Simulation summary

compound  space group  case  theory  result
CoIn$_6$Bi$_2$  P-62m, no. 189  -  r2SCAN meta-GGA  DOS within ~0.2 eV of E$_F$ 0.555 states/eV per atom
ScHfIr$_2$  P4/mmm, no. 123  Ag on the Ir site, 1 in 16  r2SCAN meta-GGA  a-axis length 3.178 Å; lattice parameter c 6.819 Å; average of the 14 shortest interatomic distances from the doping site 3.033 Å; change in cell volume per atom 1.013 %